At the DFT (PBEsol) level, L12 TaRh3 shows a density of states within about 0.4 eV of the Fermi level of 0.613 states/eV per atom.
At the DFT (r2SCAN) level, orthorhombic TaNb2Si6 (C222, orthorhombic) shows an energy of formation of -0.5 eV per atom.
At the vdW-DF-cx level, the (1 0 0) facet of tetragonal Ti2WSi2 (P4/mbm, tetragonal) (t_film = 9.7 Å) shows a density of states within about 0.2 eV of the Fermi level of 0.765 states/eV per atom.
At the hybrid DFT (HSE06) level, ZnSiAs2 (Ama2) shows a computed band gap of 0.0 eV. In experiments on ZnSiAs2 (chalcopyrite, I-42d), the band gap is 1.74 eV (300 K).
At the r2SCAN+D3(BJ) level, Hf3Zr2S8Te2 (Cm) shows an energy of formation of -1.7 eV per atom.
At the MACE-MPA-0 (machine-learned potential) level, tetragonal RhPd4Ni4 (I4/mmm, tetragonal) (remark: without LO-TO splitting) shows a top optical phonon of 216 cm⁻¹.
At the PET-OMat-S+D3(BJ) (machine-learned potential) level, a 2D slab of monoclinic ordered W0.5Mo0.5S2 (Cm, monoclinic) (1-layer) shows a cleavage energy of 0.5 J/m².
According to DFT (PBEsol), the (1 1 0) facet of tetragonal FeCo4 (I4/m, tetragonal) (t_film = 4.4 Å) has a density of states within about 0.2 eV of the Fermi level of 1.192 states/eV per atom, a spin polarisation near the Fermi level of -68.92 % and a largest spin moment on one atom of 2.513 μB.